{"formula": "SiO2/GaN(1-100) interface with a nearby nitrogen vacancy", "case": "0.5 Å into GaN from interface 1, local environment 3 Ga + 1 Si", "xc": "HSE", "remark": "one site in one model; a metastable level; includes a wider rearrangement of the stack; this method missed its lab check; includes rebonding", "vertical level above valence band of GaN (charge +2 to +1) [eV]": 2.49, "relaxation energy after the vertical transition (charge +2 to +1) [eV]": 1.16, "vertical level above valence band of GaN (charge +1 to +2) [eV]": 0.21, "relaxation energy after the vertical transition (charge +1 to +2) [eV]": 1.13, "mass-weighted displacement ΔQ between the charge states (+2/+1) [amu^½ Å]": 5.2}